{"compound": "RbMo2SbO8", "space_group": "P2/c", "method": "r²SCAN+rVV10", "mass density [g/cc]": 4.60, "energy relative to competing phases [meV per atom]": 38, "cohesive energy [eV/atom]": 5.23}
{"compound": "AuI2Cl", "space_group": "P-421m", "method": "LDA", "mass density [g/cc]": 6.60}
{"compound": "HgNbS2 (mercury niobium sulfide)", "space_group": "P-6m2", "method": "r2SCAN", "mass density [g/cc]": 6.72, "energy relative to competing phases [meV per atom]": 31, "cohesive energy [eV/atom]": 4.11, "total DOS at the Fermi energy [per eV per atom]": 0.52}
{"compound": "La2RhO2 (lanthanum rhodium oxide)", "space_group": "I4/mmm", "method": "r2SCAN", "mass density [g/cc]": 6.75, "cohesive energy [eV/atom]": 6.13, "total DOS at the Fermi energy [per eV per atom]": 0.282}